Computed values

Calculations on anatase TiO₂ co-doped with 3 Ta and 1 Li on Ti sites per 16 formula units (lowest arrangement found, stress-free, space group Pmm2) with r²SCAN+rVV10 (remark: not checked against measurements) yield a largest displacement of O from its ideal site of 0.25 Å. Calculations on anatase TiO₂ co-doped with 3 Sb and 1 Li on Ti sites per 16 formula units (lowest arrangement found, stress-free, space group C2) with r²SCAN+rVV10 (remark: not checked against measurements) yield a largest displacement of O from its ideal site of 0.20 Å.